Calculated properties

Q: What does rVV10 give for TiZrHfTe5S (space group P1, triclinic)?
A: The volume is 29.2 Å³ per atom.

Task: estimate the SevenNet-0 (machine-learned potential) result for Ba3ZnO (space group Pm-3m).
Answer: volume 33.8 Å³ per atom

Task: estimate the DFT-r2SCAN result for Cu2CaGeTe4 (space group I-42m).
Answer: volume 30.4 Å³ per atom

Q: What does PET-OMAD-S (machine-learned potential) give for Zn3CdS2Se2 (space group P3m1, trigonal)?
A: The volume is 22.1 Å³ per atom.